ordered Ba0.5Sr0.5PtO3 in #187 by MACE-MPA-0+D3(BJ) (machine-learned potential) (remark: without LO-TO splitting) → top optical phonon 592 cm-1
ordered Zr0.5Ti0.5WSi2 in #25, biaxial ε∥ = +1%, (100) plane by GGA-PBEsol → density of states within about 0.2 eV of the Fermi level 0.422 states/eV per atom
Pt3Cu in #47 by GGA-PBEsol → density of states within about 0.2 eV of the Fermi level 1.396 states/eV per atom
ordered W0.5Mo0.5SSe in #6 by DFT-LDA (remark: doubtful) → mean electron mass 0.52 m_e